Q: What does DFT-PBEsol give for Au1 Co2 V2(100) surface (P4/mbm) (slab thickness = 13.6 Å)?
A: The mean distance to the nearest neighbour is 2.415 Å, the distance between the film's outermost nuclei is 12.09 Å and the shortest distance between two atoms is 2.297 Å.

Q: What does DFT-HSE06 give for the (311) surface of CaF2 (Fm-3m) (4.9 Å film)?
A: The mean distance to the nearest neighbour is 2.148 Å, the distance between the film's outermost nuclei is 3.710 Å and the shortest distance between two atoms is 2.099 Å.

Q: What does DFT-PBEsol give for Al5 Co2(11-20) surface (R-3m) (slab thickness = 5.5 Å)?
A: The mean distance to the nearest neighbour is 2.488 Å, the distance between the film's outermost nuclei is 4.407 Å and the shortest distance between two atoms is 2.327 Å.

Task: estimate the DFT-PBEsol result for a (10-10) thin film of Au1 Co3 Sn2 (thickness ≈ 11 Å, indices referred to the ordered cell, Bi substituted for the outermost Sn).
Answer: mean distance to the nearest neighbour 2.543 Å, height between the outermost atoms 10.38 Å and distance from a replaced site to the nearest atom of the rest of the film 2.627 Å

Task: estimate the DFT-r2SCAN result for the (11-20) surface of Mg2PtSn (P63/mmc) (11.5 Å film).
Answer: mean distance to the nearest neighbour 2.685 Å, distance between the film's outermost nuclei 9.623 Å and shortest distance between two atoms 2.573 Å

Q: What does DFT-PBEsol give for a (110) film of Ag3Cu (about 8 Å thick ({100} on the underlying cubic axes), with Au for the outermost Ag)?
A: The mean distance to the nearest neighbour is 2.673 Å, the height between the outermost atoms is 6.037 Å and the distance from a replaced site to the nearest atom of the rest of the film is 2.631 Å.

Task: estimate the DFT-PBEsol result for a (001) thin film of Au1 Si1 Y1 (thickness ≈ 12 Å, indices referred to the ordered cell, La substituted for the outermost Y).
Answer: mean distance to the nearest neighbour 2.704 Å, height between the outermost atoms 10.89 Å and distance from a replaced site to the nearest atom of the rest of the film 3.052 Å

Task: estimate the DFT-HSE06 result for As2 Ba1 Cd1 Sr1(100) surface (Cmc21) (slab thickness = 4.5 Å).
Answer: mean distance to the nearest neighbour 2.780 Å, distance between the film's outermost nuclei 6.434 Å and shortest distance between two atoms 2.613 Å

Q: What does DFT-r2SCAN give for the (10-10) surface of TaNi3 (P63/mmc) (8.8 Å film)?
A: The mean distance to the nearest neighbour is 2.440 Å, the distance between the film's outermost nuclei is 6.994 Å and the shortest distance between two atoms is 2.404 Å.

Q: What does DFT-HSE06 give for the (11-20) surface of InAl3P2As2 (R3m) (4.0 Å film)?
A: The mean distance to the nearest neighbour is 2.351 Å, the distance between the film's outermost nuclei is 2.620 Å and the shortest distance between two atoms is 2.285 Å.

Task: estimate the DFT-HSE06 result for Al1 Ga2 In1 O6(100) surface (C2/c) (slab thickness = 9.3 Å).
Answer: mean distance to the nearest neighbour 1.847 Å, distance between the film's outermost nuclei 7.200 Å and shortest distance between two atoms 1.792 Å

Task: estimate the DFT-r2SCAN result for Ag7 Pd2(10-10) surface (P-31m) (slab thickness = 17.0 Å).
Answer: mean distance to the nearest neighbour 2.806 Å, distance between the film's outermost nuclei 15.72 Å and shortest distance between two atoms 2.717 Å